Calculated properties

Q: What does r²SCAN+rVV10 give for the band of the rock of CH3 bonded to N (the 2nd highest in wavenumber of 3 such; one mode per cell) at the reacting site after the step O-H* + SiMe2(NMe2)2 → O-SiMe2(NMe2)* + HNMe2 on hydroxylated (-111) surface of monoclinic HfO2 with 2.3 terminal OH/nm² and 2.3 bridging OH/nm² (slab model with a cell area of 1.3 nm²) (remark: not checked against measurements; the product may have lower forms)?
A: The infrared intensity (per cell, field normal to the surface) is 0.6 km/mol.

Task: estimate the LAK on r²SCAN geometries result for bulk SiGe (F-43m) in which 1.56% of the germanium sites are occupied by phosphorus (impurity density 3.7×10²⁰ cm⁻³) (non-SOC calculation, ordered alloy host at its undoped r2SCAN lattice constants, periodic neutral impurity array) (remark: not checked against measurements).
Answer: Fermi level above the conduction band edge (undoped host with as many electrons in jellium) 0.145 eV

Q: What does rev-vdW-DF2 give for the reaction iPr-dad* → 2 CH3CH(CH3)NCH* on Al/Ni-terminated NiAl(110) (iPr-dad: 1,4-diisopropyl-1,4-diazabutadiene) (remark: not checked against measurements)?
A: The reaction energy (each species adsorbed separately) is 0.06 eV.

Q: What does r2SCAN give for an O atom (bonded to 1 In and 2 Ga at 1.89 to 2.10 Å) in low-density amorphous InGaZnO4 (5.24 g/cm³) (quenched, defect-free, sample ID 7) (remark: such values missed their lab check; a learned potential made the glass)?
A: The quadrupole coupling C_Q of ¹⁷O is 5.72 MHz and the field-gradient asymmetry η is 0.11.

Q: What does LAK on r²SCAN geometries give for a Zn atom (bonded to 4 O; 3.78 Å from the defect) at an O vacancy holding two H (charge +2; as one H on metal and a hydroxyl; the missing O was bonded to 1 In and 3 Zn; nearest metals Zn at 2.0 Å, Zn at 2.0 Å, In at 2.1 Å, Zn at 2.4 Å and Zn at 3.6 Å) in amorphous indium gallium zinc oxide with an atomic ratio of In:Ga:Zn = 1:1:2 (remark: such values missed their lab check; a learned potential made the glass)?
A: The quadrupole coupling C_Q of ⁶⁷Zn is -12.6 MHz.

Task: estimate the CCSD(T)//ωB97X-D3(BJ) result for the electron-induced loss of a singly charged fluorine cation from gas-phase TeOF4 leaving neutral TeOF3 and 2 free electrons (remark: not checked against measurements).
Answer: thermochemical threshold energy at 0 K 20.81 eV

Q: What does PBE0-D3(BJ)/SMD//B3LYP-D4 give for acid hydrolysis of the Sn–O bond in the SnO2 cluster model Sn(OH)3-OSn(OH)3 by aqueous H3O⁺ (hydrolysis in 1 M etchant with 2 extra explicit solvent waters) (remark: this method missed its lab check; the metal has fewer neighbors than in many solids, so may react far more easily than its film; the metal may hold too few waters; ωB97M-V's barriers on metals are below measured ones; forms with a further bridge, which can be much lower, were left out)?
A: The Gibbs energy barrier at 25 °C (largest rise from the reactants or any minimum reached first) is 50.6 kJ/mol and the log10 of the Eyring rate per bond in s⁻¹ (25 °C, 1 mol/L of etchant) is 3.9.

Q: What does B2GP-PLYP-D3(BJ)//ωB97X-D3(BJ) give for the gas-phase dissociation In(Me-amd) → In + Me-amd (Me-amd: N,N'-dimethylacetamidinato) (remark: not checked against measurements)?
A: The bond dissociation energy at 0 K is 3.42 eV.